DFT results

Q: What does r²SCAN give for tetragonal Pd<sub>5</sub>CaSrGe<sub>2</sub> in P4/mmm?
A: The states at the Fermi level is 0.45 per eV per atom.

Task: estimate the HSE result for monoclinic V<sub>2</sub>NpNa<sub>3</sub>Se<sub>6</sub> in C2/m.
Answer: calculated least direct gap 0.13 eV

Task: estimate the r²SCAN result for orthorhombic CrV<sub>3</sub>B<sub>4</sub> in Pmm2 (remark: metallic, and in good metals electrons carry most of the heat).
Answer: bulk over shear modulus 1.20, longitudinal sound speed 10.3 km/s, transverse sound speed 6.48 km/s, mean sound speed 7.14 km/s, Debye temperature 1030 K and minimum lattice thermal conductivity 3.0 W/(m K)

Q: What does r2SCAN+rVV10 shifted to the HSE06 gap give for monoclinic InY<sub>2</sub>K<sub>3</sub>S<sub>6</sub> in C2/m?
A: The onset of direct absorption at 1 per μm is 3.21 eV, the calculated onset above band gap is 0.22 eV, the onset of direct absorption at 10 per μm is 3.47 eV, the direct absorption at 589 nm is 0.00 per μm and the efficiency of an ideal solar cell 0.5 μm thick by direct absorption is 2.5 %.

Task: estimate the r2SCAN+U result for tetragonal V<sub>2</sub>UO<sub>6</sub> in P4<sub>2</sub>/mnm.
Answer: magnetisation 0.45 T

Q: What does r²SCAN give for Zr4ZnGa3 in Pmm2?
A: The shear modulus is 69.3 GPa, the Young's modulus is 174 GPa, the Poisson ratio is 0.26, the density is 6.91 g/cm³, the hydrostatic bulk modulus is 119 GPa and the universal anisotropy index is 1.4.

Q: What does r²SCAN give for tetragonal FeLiP in P4/nmm?
A: The colour CIELAB (L*) is 73, the colour CIELAB (a*) is -1, the colour CIELAB (b*) is 0.00 and the colour CIELAB (C*) is 1.

Task: estimate the r2SCAN shifted to the HSE06 gap result for rhombohedral Mg<sub>2</sub>CaTeO<sub>6</sub> in R3.
Answer: refractive index at 589 nm (across c) 1.81 and refractive index at 589 nm (along c) 1.79